{"compound": "Ge2Si2TiW", "space_group": "#5", "method": "DFT (PBE)", "DOS near EF (about ±0.2 eV) [states/eV per atom]": 0.355}
{"compound": "TiBiRu2O6", "space_group": "R3", "method": "DFT (PBE)", "remark": "doubtful: it includes the strain energy of another functional's geometry", "formation energy from the elements [eV/atom]": -1.37}
{"compound": "AlCoNi", "space_group": "#8", "method": "DFT (PBE)", "magnetic moment [μB/atom]": 0.25}
{"compound": "CSi7", "space_group": "#25", "method": "GFN1-xTB (tight binding)", "lowest zone-center optical phonon frequency (negative if imaginary) [cm^-1]": 119.8}